DFT results

formula, space group, case, theory, remark, result
HfSiTe, P4/nmm, -, "phonons alone in PBEsol, at 300 K", relaxed again to a c axis 8% shorter than its try's, electron mean free path λ (300 K) 18.5 nm
In6AsP5, P31m, "bands: r2scan, direction: fastest, kelvin: 300, field: 100, length: 50", Monte Carlo on r2SCAN's valleys, -, maximum electron drift velocity 2.54 10⁷ cm/s; electric field to reach 90% of the maximum electron drift velocity 6.5 kV/cm; field strength at which the electron drift velocity v_d peaks 8.9 kV/cm; electron velocity roll-off from the peak field E_p to 2E_p 36 %; electron drift velocity at 100 kV/cm 0.74 10⁷ cm/s; average electron energy at 100 kV/cm 0.811 eV
LaCuPO, P4/nmm, -, r2SCAN+rVV10, -, shear modulus 52 GPa; Young's modulus 131 GPa
TiNb2C3 (titanium niobium carbide), C2/m, spin-orbit: if heavy, r2SCAN, -, "electron-phonon-coupling-weighted log-average phonon energy 33.2 meV; clean-limit London penetration depth (r2SCAN, with any spin-orbit correction) 44 nm; intrinsic coherence length ξ_0 (r²SCAN, SOC-corrected where applicable) 67 nm; r2SCAN pairing gap variation over the Fermi surface, with spin-orbit correction if any 29 %; λ⟨ω²⟩ (r2SCAN, with any SOC correction) 1349 meV²"
ZnSn(BO3)2(0001) surface, R-3, -, r2SCAN, may be polar, surface energy γ 2.2 J/m^2
In2Al2GeTe4, C2, -, r2SCAN+rVV10, -, shear modulus 20 GPa; Young's modulus 51 GPa
AsS2, P21, -, HSE06, -, calculated minimum direct energy gap 2.06 eV; calculated electronic band gap E_g with SOC included 2.05 eV
Ti3SnO8 (titanium tin oxide), Immm, -, r2SCAN, -, B_0 228 GPa
MgZnSiO4, Pnma, -, r2SCAN, -, calculated energy gap 4.0 eV
PbSb4Te4, P-3m1, -, r2SCAN, -, net spin moment 0.0 μ_B/atom
ordered Ga0.25Al0.75As(10-10) surface, P3m1, -, r2SCAN, -, surface energy γ 0.7 J/m^2
Ba2Pb3O8, C2/m, (22-1) surface, r2SCAN, -, surface energy γ 0.7 J/m^2
InS (indium sulfide), Pnnm, -, "a photodiode's simulation (drift-diffusion, with HSE06's gap and AMSET on r2SCAN's bands)", -, PD bandwidth 2.30 GHz; bandwidth-efficiency product (BEP) 2.30 GHz; saturation photocurrent density 152.6 A/cm²; quantum efficiency η at λ = 355 nm 100 %
Cs3CdGaO4 (cesium cadmium gallium oxide), P212121, temperature: 300, r2SCAN, -, "max. principal κ_L (300 K, BTE, r2SCAN) 1.09 W/mK; isotope-pure κ_ph at room temperature, averaged over directions (BTE, r2SCAN) 0.70 W/mK; r2SCAN BTE 4ph share of heat-carrying phonon scattering at room temperature 18.0 %; phonon mean free path at 50% cumulative lattice thermal conductivity at room temperature (BTE, r2SCAN) 3.5 nm; aa component of the lattice thermal conductivity tensor at room temperature (BTE with r2SCAN force constants) 0.50 W/mK; lattice contribution to the thermal conductivity along b at room temperature (Boltzmann transport, r2SCAN meta-GGA) 1.09 W/mK"
MnHfO3 (manganese hafnium oxide), R-3, -, r2SCAN+U, -, net spin moment 0.0 μ_B/atom
Ru3Os6Ga3Al3GeSi8, P-1, -, r2SCAN, -, ρ 9.86 g/cm3; E_coh 5.82 eV atom⁻¹